DFT results

| compound | space group | case | method | calculated band gap [eV] | experiment |
|---|---|---|---|---|---|
| molybdenum(IV) selenide | No. 12 | (100) biaxial strain, ε = +2.25% | HSE | 0.00 | unstrained MoSe2 (P63/mmc): band gap 1.06 eV (single crystal, indirect, photocurrent spectroscopy) |
| 1T-platinum disulphide | - | strained +6.75% in shear between [11-20] and [0001] | optB86b-vdW | 0.50 | unstrained PtS2 (P-3m1): band gap 0.95 eV (layer-type structure) |
| Al<sub>2</sub>Ga<sub>2</sub>SeTe<sub>5</sub> | No. 1 | - | r²SCAN | 1.05 | - |
| Lu3Ru2Zn4 | C2/m | on the lattice of La3Ru2Zn4 | LDA | 0.00 | - |